{"formula": "H atom transfer from adsorbed CH3NCH2 to the Si-terminated Mo5Si3(110) surface, leaving CH3NCH*", "xc": "r²SCAN+rVV10//rev-vdW-DF2", "remark": "not checked against measurements", "ΔE_rxn (species adsorbed separately) [eV]": 0.14}
{"formula": "reaction AlH(CH3)2* → AlH(CH3)* + CH3* on Al-terminated γ-TiAl(110) precovered with 3.7 CH3CH(CH3)O per nm²", "case": "1.37 nm² surface supercell", "xc": "rev-vdW-DF2", "remark": "this method puts whole depositions too far uphill; an adsorbed state may be short-lived; the layer rearranges into a higher form than its reference, and a lower one may exist; the search may have missed a lower arrangement of the layer", "ΔE_rxn (species adsorbed separately) [eV]": -0.64}
{"formula": "surface reaction CCCH2CH2C(O)O_ads → CCCH2CHC(O)O_ads + H_ads on single-crystal Ir(100)", "xc": "optB88-vdW//rev-vdW-DF2", "remark": "not checked against measurements", "ΔE_rxn (species adsorbed separately) [eV]": 0.11}
{"formula": "dissociation of adsorbed SiClF into adsorbed SiCl and F on Mo/Si-terminated tetragonal MoSi2(110)", "xc": "rev-vdW-DF2", "remark": "not checked against measurements", "ΔE_rxn (species adsorbed separately) [eV]": 0.36}